According to LAK, a substitutional arsenic impurity at the tin site in cubic Nb6IrSn [Pm-3, No. 200] (substituted fraction x = 1/4) (remark: doubtful: it includes the strain energy of another functional's geometry) has an energy of substitution of -0.61 eV.